| compound | symmetry | functional | result | experiment |
|---|---|---|---|---|
| FeK3O3 | C2/m, no. 12 | r2SCAN+rVV10 | mass per unit volume 3.02 g cm⁻³; E_compound − E_competing phases 10 meV per atom; crystal binding energy relative to isolated atoms 3.98 eV atom⁻¹ | - |
| Al3O8RbTe | R-3m, no. 166 | r2SCAN+rVV10 | mass per unit volume 3.58 g cm⁻³; E_compound − E_competing phases 122 meV per atom; crystal binding energy relative to isolated atoms 5.32 eV atom⁻¹ | - |
| CaF6Mg2 | P6_3/mcm, no. 193 | r²SCAN | mass per unit volume 2.97 g cm⁻³; E_compound − E_competing phases 39 meV per atom; crystal binding energy relative to isolated atoms 5.13 eV atom⁻¹ | - |
| BF5H3P | P1, no. 1 | r2SCAN+D4 | mass per unit volume 2.14 g cm⁻³ | - |
| AlLiNi2 | Fm-3m, no. 225 | GGA-PBE | mass per unit volume 5.46 g cm⁻³; E_compound − E_competing phases -5 meV per atom; crystal binding energy relative to isolated atoms 4.03 eV atom⁻¹; density of states at the Fermi energy 0.68 per eV per atom | - |
| Ba2CdCl2Te2 | P-4m2, no. 115 | r2SCAN+rVV10 | mass per unit volume 5.16 g cm⁻³; E_compound − E_competing phases 47 meV per atom; crystal binding energy relative to isolated atoms 3.92 eV atom⁻¹ | - |
| LiPbPd | Cmcm, no. 63 | r²SCAN | mass per unit volume 9.68 g cm⁻³; E_compound − E_competing phases -33 meV per atom; crystal binding energy relative to isolated atoms 3.27 eV atom⁻¹; density of states at the Fermi energy 0.28 per eV per atom | - |
| t-LaNbO4 | - | r2SCAN+rVV10 | mass per unit volume 5.85 g cm⁻³; E_compound − E_competing phases -81 meV per atom; crystal binding energy relative to isolated atoms 7.20 eV atom⁻¹ | LaNbO4 (monoclinic, C2/c): density = 5.906 g/cm³ (powder, X-ray density, XRD unit cell) |
| Zr3Si6C6N4 | P-3m1 | GGA-PBE | mass per unit volume 4.50 g cm⁻³; E_compound − E_competing phases 86 meV per atom; crystal binding energy relative to isolated atoms 6.68 eV atom⁻¹; density of states at the Fermi energy 0.12 per eV per atom | - |
| CaS2Sr | R-3m, no. 166 | r2SCAN+rVV10 | mass per unit volume 3.19 g cm⁻³; E_compound − E_competing phases 13 meV per atom; crystal binding energy relative to isolated atoms 5.05 eV atom⁻¹ | - |
| CdO3Tl4 | P3m1, no. 156 | r²SCAN | mass per unit volume 8.97 g cm⁻³; E_compound − E_competing phases 94 meV per atom | - |
| C2MoSc | P6_3/mmc, no. 194 | r²SCAN | mass per unit volume 6.18 g cm⁻³; crystal binding energy relative to isolated atoms 6.68 eV atom⁻¹; density of states at the Fermi energy 0.70 per eV per atom | - |
| CN2Ni | R-3m, no. 166 | r²SCAN | mass per unit volume 4.17 g cm⁻³; E_compound − E_competing phases 53 meV per atom; crystal binding energy relative to isolated atoms 5.42 eV atom⁻¹ | - |
| Ca2Cl6Sr | C2/c, no. 15 | r²SCAN | mass per unit volume 2.68 g cm⁻³; E_compound − E_competing phases 36 meV per atom; crystal binding energy relative to isolated atoms 4.27 eV atom⁻¹ | - |
| Br3Hg2I | P2_1, no. 4 | r2SCAN+rVV10 | mass per unit volume 6.35 g cm⁻³; crystal binding energy relative to isolated atoms 1.72 eV atom⁻¹ | - |
| K3Ta3Si2O13 | P-62m | r2SCAN+rVV10 | mass per unit volume 5.56 g cm⁻³; E_compound − E_competing phases -8 meV per atom; crystal binding energy relative to isolated atoms 6.57 eV atom⁻¹ | - |
| Ba3Ga2O5Cl2 | I4/mmm | r2SCAN+rVV10 | mass per unit volume 5.80 g cm⁻³; E_compound − E_competing phases 68 meV per atom; crystal binding energy relative to isolated atoms 5.14 eV atom⁻¹ | - |
| BRh8 | Fm-3m, no. 225 | r²SCAN | mass per unit volume 11.66 g cm⁻³; E_compound − E_competing phases 89 meV per atom; crystal binding energy relative to isolated atoms 5.54 eV atom⁻¹; density of states at the Fermi energy 1.40 per eV per atom | - |
| FNTa | Cc, no. 9 | r²SCAN | mass per unit volume 9.12 g cm⁻³; E_compound − E_competing phases -1 meV per atom; crystal binding energy relative to isolated atoms 6.72 eV atom⁻¹ | - |
| Ag2V3PoS6 | P-62m | r²SCAN | mass per unit volume 5.78 g cm⁻³; E_compound − E_competing phases -20 meV per atom; crystal binding energy relative to isolated atoms 4.14 eV atom⁻¹ | - |
| Mg2Na3NbO6 | C2/m, no. 12 | r²SCAN | mass per unit volume 3.89 g cm⁻³; crystal binding energy relative to isolated atoms 5.11 eV atom⁻¹ | - |
| BiO6Tb3 | R3, no. 146 | r²SCAN | mass per unit volume 8.54 g cm⁻³; E_compound − E_competing phases 71 meV per atom | - |
| I3TlV | P6_3/mmc, no. 194 | r2SCAN+U+rVV10 | mass per unit volume 5.96 g cm⁻³; E_compound − E_competing phases 62 meV per atom | - |
| Pt3Sb2 | Ibam, no. 72 | r2SCAN+D4 | mass per unit volume 14.41 g cm⁻³; E_compound − E_competing phases -19 meV per atom; density of states at the Fermi energy 0.24 per eV per atom | - |